| Compound | Symmetry | System | Method | Remark | Lattice thermal conductivity [W/(m K)] | kL (no isotope scattering) [W/(m K)] | κ_lat (grain size 100 nm) [W/(m K)] | Lattice thermal diffusivity (D_lat) [mm²/s] | Volumetric heat capacity at constant volume [MJ/(m³ K)] | Heat-capacity-weighted anharmonic phonon linewidth as a percentage of frequency |
|---|---|---|---|---|---|---|---|---|---|---|
| In₄AgSbSe₈ | No. 160 | for T = 300 K | r2SCAN+rVV10 | metallic, and in good metals electrons carry most of the heat; the lattice part leaves out scattering by electrons, so may be too high | 1.1 | 1.1 | 0.78 | 0.72 | 1.49 | 5.1 |